an O vacancy near the interface of amorphous SiO2 on monolayer MoS2, 3.5 Å into the amorphous SiO2 from interface 2, at a site bonded to 2 Si
functional: HISS
remark: one site in one model; shallow levels aren't counted; includes a wider rearrangement of the stack
most stable charge state for E_F at the valence band maximum of monolayer MoS₂: 2 e
energetically most favourable defect charge with the Fermi level at the CB edge of a single MoS₂ layer: 0.00 e